Computed values

Compound  Method  Minimum adsorbate–surface Ni–Si distance [Å]  Shortest Ni(adsorbate)–Ni(surface) bond length [Å]  Minimum adsorbate–surface N–Ni distance [Å]  r(Ni–C) within the adsorbate [Å]  Largest C-C bond length inside the adsorbate [Å]  r(Ni–O) within the adsorbate [Å]
Ni(CH3N(CH3)CH2C(CH3)O) adsorbed on Ni-terminated δ-Ni2Si(100) (axes b < a < c)  rev-vdW-DF2  2.30  2.43  2.05  2.08  1.53  1.91